Tl₂RaPo₂ (R3̄m) was studied in HSE06 hybrid DFT, where its computed electronic band gap equals 1.68 eV.